DFT results

crystal	symmetry	system	functional	conduction band minimum below the vacuum level [eV]
C3NH5Br	-	two-dimensional structure	TASK	2.40
Fr2SnI4	I4/mmm	(100) surface, 6.1 Å film	r2SCAN meta-GGA	2.91
HgTe5Zn4(1 0 0) surface	I-4m2, tetragonal	8.7 Å thick film	HSE06 hybrid DFT	3.49
BaLiP(11-20) surface	P63/mmc, hexagonal	4.5 Å thick film	r2SCAN meta-GGA	1.46